Q: What does HSE06 give for Sb$_3$TeS$_6$ (#11)?
A: The calculated band gap is 0.00 eV.